Calculated properties

1. Ni on Si's site near the interface of pseudomorphic Si0.75Ge0.25 on Si(001), 1.9 Å deep on the Si side of interface 1, 4 Si bonds at the site: HISS (remark: one site in one model; shallow levels aren't counted) preferred charge state in the p-type limit (Fermi level at the Si₀.₇₅Ge₀.₂₅ VBM) 0.00 e, stable charge state for the Fermi level at the Si₀.₇₅Ge₀.₂₅ conduction band minimum -2 e